BaRuBi2 (I4/mmm) was studied in PBE, where its E_form equals -0.28 eV/atom. Within optB86b-vdW, Ru2CuAl6 (No. 12) is found to have a computed VBM–CBM gap of 0.00 eV. IrPd3Si4 (No. 6) ([001] axis strained uniaxially by -1.5%) was studied in PBE, where its d_max from Pd to its first coordination shell equals 2.929 Å and its average strain perpendicular to the loading direction equals 0.575 %. OsGa3 (P42/mnm) was studied in PBEsol, where its computed VBM–CBM gap equals 0.61 eV. A nanosheet of TlI was studied in LDA, where its conduction band minimum below the vacuum level equals 2.85 eV. Within PBE, Hf2SC (P63/mmc) (on the lattice of Nb2SC) is found to have a N(E) within ~0.2 eV of E_F of 0.160 states/eV per atom. sphalerite (ZnS) (biaxially strained by -3.6% in the (001) plane) was studied in PBEsol, where its lowest optical-branch frequency at the BZ center (negative for an imaginary mode) equals 287.6 cm⁻¹. rock-salt ScN (Fm-3m) (+3.38% shear strain between [110] and [001]) was studied in PBEsol, where its mean nearest-neighbor separation equals 2.236 Å, its shortest Sc nearest-neighbour distance equals 2.236 Å and its d_max from Sc to its first coordination shell equals 2.237 Å.